First-principles data

At the DFT (r2SCAN) level, Cu2V6NaO12 in P-3, #147 shows a total magnetic moment per atom of 0.4 μB per atom.